We ran rev-vdW-DF2 on SiH4 adsorbed on Ni/Si-terminated NiSi(111) precovered with 1.9 acac per nm² (1.54 nm² cell, acac: acetylacetonate) (remark: this method missed its lab check on clean surfaces; the clean surface's cell may differ in width) and found that its adsorption energy penalty vs. the clean surface (positive = weaker binding) is -0.04 eV.
We ran r2SCAN+rVV10//rev-vdW-DF2 on atomic hydrogen adsorbed on ruthenium (0001) with hydrogen preadsorbed at 7.5 atoms/nm² (in-plane cell area 1.59 nm²) (remark: the same calculation in rev-vdW-DF2 missed its lab check on clean surfaces; the clean surface's cell may differ in width) and found that its adsorption energy penalty vs. the clean surface (positive = weaker binding) is 0.07 eV.
We ran rev-vdW-DF2 on CH3 adsorbed on Ir(111) precovered with 1.9 (EtCp) per nm² (1.61 nm² cell) (remark: this method missed its lab check on clean surfaces; the clean surface's cell may differ in width) and found that its adsorption energy penalty vs. the clean surface (positive = weaker binding) is 0.10 eV.
When Rh(acac)2 adsorbed on Rh(111) precovered with 15.9 Si per nm² (1.57 nm² cell, acac: acetylacetonate) is calculated with RPBE//rev-vdW-DF2 (remark: the same calculation in rev-vdW-DF2 missed its lab check on clean surfaces; it binds differently on the clean surface), the adsorption energy penalty vs. the clean surface (positive = weaker binding) is -1.54 eV.
We ran optB88-vdW//rev-vdW-DF2 on Ni(cyclo[CCHCHCHCH]) adsorbed on Al/Ni-terminated NiAl(110) precovered with 3.2 I per nm² (in-plane cell area 0.94 nm²) (remark: the same calculation in rev-vdW-DF2 missed its lab check on clean surfaces; it binds differently on the clean surface) and found that its adsorption energy penalty vs. the clean surface (positive = weaker binding) is -0.20 eV.
We ran RPBE//rev-vdW-DF2 on Mo((CH3)3CN)2(N(CH3)2)2 adsorbed on Si-terminated tetragonal MoSi2(112) precovered with 15.7 Si per nm² (in-plane cell area 1.65 nm²) (remark: the same calculation in rev-vdW-DF2 missed its lab check on clean surfaces; the surface itself rearranges; the layer rearranges into a lower form than its reference; the search may have missed a lower arrangement of the layer; the layer is metastable; it binds differently on the clean surface) and found that its adsorption energy penalty vs. the clean surface (positive = weaker binding) is -0.32 eV.
We ran rev-vdW-DF2 on Mo(PhEt)2 adsorbed on Mo(110) precovered with 9.1 O per nm² (1.75 nm² cell, PhEt: ethylbenzene) (remark: this method missed its lab check on clean surfaces; includes a transfer of charge that depends on the cell, and is probably overstated; it binds differently on the clean surface) and found that its adsorption energy penalty vs. the clean surface (positive = weaker binding) is 0.44 eV.
When Ni(CH2CHCH2)Cp adsorbed on Si-terminated NiSi2(111) precovered with 5.2 I per nm² (in-plane cell area 1.15 nm²) is calculated with RPBE//rev-vdW-DF2 (remark: the same calculation in rev-vdW-DF2 missed its lab check on clean surfaces; it binds differently on the clean surface), the adsorption energy penalty vs. the clean surface (positive = weaker binding) is 0.85 eV.